First-principles data

When a Br_S center in germanium disulfide (P4_2/nmc) (sublattice concentration 1/16) is calculated with r2SCAN+D3(BJ), the unit cell dimension a is 3.513 Å, the mean dopant–neighbour distance over the 2 closest atoms is 2.567 Å and the per-atom volume change ΔV/V_0 is 3.248 %.
We ran r²SCAN on HfMoSi4 (P4/mmm) and found that its unit cell dimension a is 3.221 Å, its cell length c is 8.436 Å, its mass density is 7.339 g/cc, its average distance from each atom to its closest neighbor is 2.628 Å and its shortest interatomic contact is 2.584 Å.
When a Br_Cl center (2-fold site) in H8CdCuO4Cl4 (P-1) (sublattice concentration 1/12) is calculated with GGA-PBEsol, the unit cell dimension a is 3.998 Å, the b-axis length is 6.970 Å, the cell length c is 8.496 Å, the d_avg (doped site to nearest atom) is 2.431 Å and the per-atom volume change ΔV/V_0 is 0.998 %.
We ran rVV10 on Rh substituting for Hf (10-fold site) in Hf3Te2 (I4/mmm) (1 in 15) and found that its unit cell dimension a is 3.676 Å, its cell length c is 18.73 Å, its mean dopant–neighbour distance over the 10 closest atoms is 3.043 Å and its per-atom volume change ΔV/V_0 is -1.223 %.